First-principles data

We ran r²SCAN on orthorhombic strontium molybdenum nitride (Sr3MoN4) (space group No. 31) and found that its bulk modulus B is 76 GPa.

When rhombohedral Sc3Mg8 intermetallic (space group No. 166) is calculated with r²SCAN, the bulk modulus B is 46 GPa.

When ScRh2Ge (space group I4/mmm) is calculated with r²SCAN, the bulk modulus B is 185 GPa.

We ran r²SCAN on hexagonal Ti4GaC2As (space group No. 187) and found that its bulk modulus B is 159 GPa.

When rhombohedral Mg4IrZn2 intermetallic (space group No. 166) is calculated with r²SCAN, the bulk modulus B is 68 GPa.

We ran r²SCAN on FeNi4Pt4 (space group I4/mmm) and found that its bulk modulus B is 234 GPa.

When rhombohedral zirconium tantalum sulfide (Zr3TaS8) (space group No. 166) is calculated with r2SCAN+rVV10, the bulk modulus B is 40 GPa.

We ran r²SCAN on MgFeGe (space group P4/nmm) and found that its bulk modulus B is 87 GPa.

We ran r²SCAN on Ti2Co2Ga (space group Immm) and found that its bulk modulus B is 173 GPa.

We ran r2SCAN+U on trigonal nickel titanium oxide (Ni15Ti4O24) (space group No. 164) and found that its bulk modulus B is 194 GPa.

When monoclinic La4Mg3Rh2 intermetallic (space group No. 10) is calculated with r²SCAN, the bulk modulus B is 41 GPa.

We ran r²SCAN on Pd9CuSn2 (space group P4/mmm) and found that its bulk modulus B is 169 GPa.